Calculated properties

crystal & symmetry & system & functional & remark & result & experiment \\
\hline
Mg2ZnHgSSe3 & Pm & at 4 GPa & PET-OMAD-S+D3(BJ) (machine-learned potential) & - & volume 22.6 Å³ per atom & - \\
Ti2TaMoC3 & #2 & -1% isotropic strain within the (010) plane & PET-MAD-S 1.6 (machine-learned potential) & - & volume 11.7 Å³ per atom & - \\
Ru7Al & #225 & constrained to the Co7Al lattice & PBEsol & - & mean distance to the nearest neighbour 2.475 Å; mean distance from the Ru site to its 12 nearest neighbours 2.475 Å & - \\
Cu2Cr3TaS8 & #166 & - & SevenNet-0 (machine-learned potential) & not the ground state & volume 17.7 Å³ per atom & - \\
Si6C5Sn & P3m1 & at 1 GPa & rev-vdW-DF2 & - & density of states within about 0.4 eV of the Fermi level 0.244 states/eV per atom & - \\
Nb3Ru4In & #166 & -1.5% isotropic strain within the (0001) plane & LDA & - & density of states within about 0.2 eV of the Fermi level 1.031 states/eV per atom & - \\
Bi3SbSeTe5 & #6 & +0.5% isotropic strain within the (001) plane & HSEsol & - & calculated smallest direct gap 0.488 eV & - \\
Ga4B2As5Sb & P3m1 & - & BEEF-vdW & - & bulk modulus 65 GPa & - \\
SrNi4O8 & #166 & - & HSE06 & - & largest spin moment on one atom 1.691 μB & - \\
NaBH4 & Cmcm & - & r²SCAN & - & volume 9.6 Å³ per atom & - \\
CeCoNiAs2 & #129 & ε = -3.6% along [110], all other strain components zero & r²SCAN & - & mean distance to the nearest neighbour 2.467 Å; shortest distance from Ce to its first shell of neighbours 3.034 Å; longest distance from Ce to its first shell of neighbours 3.505 Å & - \\
SnGe3Se2Te2 & #160 & ε = -2.25% along [1-100], all other strain components zero & r2SCAN+rVV10 & doubtful: the gap is so narrow that the bands may be inverted & hole mass (harmonic mean over directions) 0.154 m_e & - \\
UPdGe & #189 & - & SevenNet-0 (machine-learned potential) & - & shear modulus (Hill average) 15.75 GPa; Young's modulus (Hill average) 44.97 GPa; elastic constant C11 107.4 GPa; elastic constant C12 91.08 GPa; elastic constant C13 103.9 GPa; elastic constant C33 162.3 GPa & - \\
In4Ga2P5As & #156 & - & PBEsol0 & - & calculated band gap 1.53 eV & - \\
CuVO3 & Im-3 & -2% biaxial strain in the (001) plane & PBEsol & - & volume 9.0 Å³ per atom & - \\
Rh7In & #225 & - & WC & - & volume 14.3 Å³ per atom & - \\
MnFe8Ni3 & #47 & constrained to the MnFe8Pd3 lattice & r²SCAN & - & net moment 2.46 μB per atom & - \\
MgLa2CrO6 & #148 & - & SCAN & - & net moment 0.20 μB per atom & - \\
Cs2Li2NiPdSe4 & #25 & - & CAM-B3LYP & - & calculated band gap 4.05 eV & - \\
AgZn5 & #123 & - & PET-OMAD-S (machine-learned potential) & - & lowest optical phonon at the zone centre (negative if imaginary) 51.60 cm⁻¹ & - \\
GeAsSe & #52 & +2.25% equibiaxial strain in (001), other strain components zero & HSE06+D3(BJ) & - & calculated band gap 2.13 eV & - \\
Co6PtNi & #25 & - & LDA & - & density of states within about 0.2 eV of the Fermi level 0.986 states/eV per atom; spin polarisation near the Fermi level -62.25 %; largest spin moment on one atom 1.667 μB & - \\
Co3Ge2S2 & R-3m & - & LDA & - & energy of formation -0.39 eV per atom & - \\
Co4AgAl5 & #123 & - & LDA & - & calculated band gap 0.00 eV & - \\
FeCo4Ni2 & #160 & - & MGGAC & - & net moment 1.61 μB per atom & - \\
Ta2Ni5Pd5 & #47 & - & BEEF-vdW & - & density of states within about 0.4 eV of the Fermi level 0.797 states/eV per atom & - \\
GeC & #156 & external pressure of 2 GPa & r²SCAN & - & volume 11.8 Å³ per atom & - \\
MnPtCu2 & P4/mmm & - & PBEsol & - & net moment 1.14 μB per atom & - \\
P2O3 & #36 & - & PBEsol+D3(BJ) & - & energy of formation -1.52 eV per atom & P4O6 (P21/m): formation enthalpy -1640 kJ/mol, or -1.7 eV/atom (298 K, relative to white phosphorus) \\
SrY4Te5 & R-3m & - & vdW-DF3-opt2 & - & calculated band gap 0.00 eV & - \\
Ta2MoOs & #225 & +4.5% isotropic strain within the (111) plane & BEEF-vdW & - & calculated band gap 0.00 eV & - \\
Si2H2Cl4 & P21/c & on the lattice of Ge2H2Cl4 & rVV10 & - & mean electron mass 1.64 electron masses & - \\